First-principles data

crystal	space group	system	functional	remark	E − E_bulk per atom at 0 K [eV per atom]	surface excess energy based on nominal area at 0 K [J/m2]
orthorhombic titanium disilicide	Fddd	free-standing 1.57 nm diameter [100] nanowire, a shortest and c longest, Ti₂₂Si₄₄ per period, 66 atoms in total	PBEsol on rescaled r2SCAN geometries	not checked against measurements; partly reconstructed from the ideal cut	0.476	2.16